compound	space group	system	functional	result
CuSrLaTeO6	F-43m	-	PBE	lowest optical phonon frequency at Γ (imaginary shown as negative) -211.7 cm⁻¹
Bi<sub>3</sub>SbTe<sub>6</sub>	-	isolated sheet	PBEsol	cell parameter a 4.314 Å; b-axis lattice constant 7.493 Å; mean nearest-neighbour (NN) spacing 3.043 Å; thickness t measured between outermost atomic centres 7.489 Å; shortest bond length from Sb to its first coordination sphere 2.952 Å; distance from antimony to the furthest atom in its first coordination sphere 3.190 Å
LiLaVAs<sub>2</sub>	Pmmm	+1.2% biaxial strain in the (100) plane	PBEsol	distance from arsenic to the furthest atom in its first coordination sphere 3.200 Å; out-of-plane strain ε<sub>⊥</sub> for the (100) orientation -0.801 %
SnS<sub>2</sub> (tin disulfide)	I-42d	-	PBE+D3(BJ)	energy relative to the Fd-3m phase 109.0 meV per atom